Q: What does PBEsol give for LiTaF3 (P63/mmc) (-0.8% uniaxial strain along [1-100])?
A: The calculated band gap is 0.00 eV.

Q: What does PBE give for Sr2TiVO6 (P4/mmm)?
A: The calculated band gap is 0.00 eV.

Task: estimate the MACE-MPA-0 (machine-learned potential) result for YSc3Al2N6 (C2) (+2% biaxial strain in the (001) plane).
Answer: volume 11.4 Å³/atom

Q: What does PBEsol give for V2WTa (Fm-3m)?
A: The density of states within about 0.2 eV of the Fermi level is 1.233 states/eV per atom, the mean Fermi velocity is 4.857 10⁵ m/s, the shear modulus (Hill average) is 60.22 GPa, the Young's modulus (Hill average) is 166.3 GPa, the elastic constant C11 is 346.9 GPa and the elastic constant C12 is 175.0 GPa.

Task: estimate the PET-MAD-S 1.6 (machine-learned potential) result for InGaAlN3 (P3m1) (uniaxial [0001] strain of +2.4%).
Answer: volume 12.6 Å³/atom

Task: estimate the PBE result for AgCo7O8 (R-3m) (+3% [0001] uniaxial strain, lateral dimensions fixed).
Answer: calculated band gap 0.00 eV

Task: estimate the HSE06 result for Ba3ZrHf2O9 (P4/mmm).
Answer: calculated smallest direct gap 5.085 eV

Task: estimate the PBEsol result for AuCuIn (F-43m).
Answer: density of states within about 0.2 eV of the Fermi level 0.396 states/eV per atom, Drude plasma energy (mean over directions) 8.236 eV and resistivity times mean free path, ρλ (mean over directions) 8.401 10⁻¹⁶ Ω m²